Computed values

Calculations on Zr3Pd4P3 (Pnma) with DFT-r2SCAN yield a density of states at the Fermi energy of 0.47 per eV per atom.
With DFT-r2SCAN, we obtain for MoCoSi (Pnma) a NN Co–Si separation of 2.26 Å and a NN Mo–Si separation of 2.54 Å.
Calculations on KCrGeS3 (P2_1/m) with r2SCAN + SOC yield a magnetocrystalline anisotropy constant of 0.0030 MJ/m³, a magnetocrystalline anisotropy (MCA) of 0.0026 meV per magnetic atom and a spin magnetization of 0.26 T.
With r2SCAN+rVV10, we obtain for Cu(OH)F (P21/c) a Pugh's ratio B/G of 3.63, a longitudinal speed of sound of 5.14 km s⁻¹, a transverse sound velocity of 2.31 km s⁻¹, a Debye velocity of 2.60 km s⁻¹, a T_Debye of 364 K and a κ_L,min of 1.2 W/m-K.
With DFT-r2SCAN, we obtain for K3BiOs2O9 (P-3m1) a ΔE_f of -1.42 eV per atom.
Calculations on C14H16N2NiO6 (P2_1/c) with r2SCAN+rVV10 yield a C 2p orbital occupancy per atom of 2.7, a band center ε_2p − E_VBM of occupied C states of -5.78 eV, an O 2p orbital occupancy per atom of 4.8 and a band center ε_2p − E_VBM of occupied O states of -4.37 eV.
Calculations on C12H16BrNO3 (P-1) with r2SCAN+rVV10 yield an EFG tensor eigenvalue V_zz for N of -8.00 ×10²¹ V/m², a N quadrupolar asymmetry parameter η_Q of 0.13, a N quadrupolar coupling constant C_Q (absolute value) of 3.95 MHz, a highest nuclear quadrupole resonance frequency of nitrogen of 3.10 MHz, an EFG tensor eigenvalue V_zz for Br of 71.5 ×10²¹ V/m² and a Br quadrupolar asymmetry parameter η_Q of 0.02.
Measurements on VBr2 (P-3m1) find a formation enthalpy of -365.3 kJ/mol, or -1.262 eV/atom (298 K). Calculations on vanadium(II) bromide (R-3m) with r2SCAN+U+rVV10 yield a ΔE_f of -1.21 eV per atom.
Calculations on Zr2BSe (R-3m) with DFT-r2SCAN yield a density of states at the Fermi energy of 0.32 per eV per atom.
Calculations on C19H12F6O (Pc) with r2SCAN+rVV10 yield a cell volume per atom of 9.8 Å3/atom.
Calculations on CdGe3Br8 (R-3m) with r2SCAN+rVV10 yield an average Bader volume per Cd atom of 16.9 Å^3, an average Bader volume per Ge atom of 17.5 Å^3 and an average Bader volume per Br atom of 34.9 Å^3.
With r2SCAN+U, we obtain for CoMnSc2O6 (P2_1/c) an elastic stiffness C46 of -0.3 GPa.
Calculations on MgCuAl (Amm2) with DFT-r2SCAN yield a reflectance at a wavelength of 450 nm of 73 %, a reflectance at a wavelength of 550 nm of 74 %, a reflectance at a wavelength of 633 nm of 75 % and a reflectance at a wavelength of 650 nm of 74 %.
With DFT-r2SCAN, we obtain for Y2Pd4InGe3 (P-4m2) a spectral width of the hyperbolic regime of 0.00 eV and a mean ε2 over 800–2500 nm (interband only, no Drude term) of 28.
Calculations on TiRh5Al4 (P4/mmm) with DFT-r2SCAN yield a NN Rh–Al separation of 2.56 Å and a NN Ti–Rh separation of 2.72 Å.
Calculations on Mg6InSn5 (Immm) with DFT-r2SCAN yield an elastic stiffness C11 of 65.5 GPa, an elastic stiffness C12 of 32.4 GPa, an elastic stiffness C13 of 51.6 GPa, an elastic stiffness C22 of 92.2 GPa, an elastic stiffness C23 of 33.3 GPa and an elastic stiffness C33 of 61.7 GPa.
Calculations on CaScPu2O8 (P2) with r2SCAN+U yield a Sc 3d orbital occupancy per atom of 1.1, a band center ε_3d − E_VBM of occupied Sc states of -3.46 eV, a Pu 6d orbital occupancy per atom of 1.5, a band center ε_6d − E_VBM of occupied Pu states of -3.81 eV, a Pu 5f orbital occupancy per atom of 4.7 and a band center ε_5f − E_VBM of occupied Pu states of -2.09 eV.
With DFT-r2SCAN, we obtain for WMo5 (C2/m) a cell volume per atom of 15.7 Å3/atom.
With DFT-r2SCAN, we obtain for Sr3Rh4Si4 (I-43m) a shear modulus of elasticity of 51.3 GPa, a Young's modulus of elasticity of 133 GPa, a Poisson's ratio σ of 0.30, a ρ_calc of 6.04 g cm⁻³, an inverse volume compressibility of 110 GPa and a universal elastic anisotropy index of 0.08.
Calculations on In3Bi (I4/mmm) with r2SCAN+rVV10 yield a bulk resistivity times mean free path along the axis where the product is largest of 11.6 ×10⁻¹⁶ Ω m².
When BeSe (F-43m) is measured, the band gap is 4.2 eV. When BeSe (zincblende, F-43m) is measured, the smallest direct gap is 5.5 eV (direct gap at zone centre). With DFT-HSE06, we obtain for wurtzite BeSe (P63mc) a calculated E_g (direct) of 4.98 eV, a calculated E_gap with SO coupling of 3.96 eV and a calculated direct band gap with SOC of 4.82 eV.
Calculations on W4MoCr (P4/mmm) with DFT-r2SCAN yield an average net Bader charge per W atom of -0.10 e, an average net Bader charge per Mo atom of 0.09 e and an average net Bader charge per Cr atom of 0.30 e.
With r2SCAN+rVV10, we obtain for Sr6P2NSe (P2_1/c) a NN Sr–N separation of 2.59 Å, a NN Sr–Se separation of 3.00 Å and a NN Sr–P separation of 3.06 Å.
Calculations on AuTeSe (P2/c) with r2SCAN+rVV10 yield an EFG tensor eigenvalue V_zz for Te of 57.0 ×10²¹ V/m², a Te quadrupolar asymmetry parameter η_Q of 0.91, an EFG tensor eigenvalue V_zz for Se of -15.7 ×10²¹ V/m² and a Se quadrupolar asymmetry parameter η_Q of 0.32.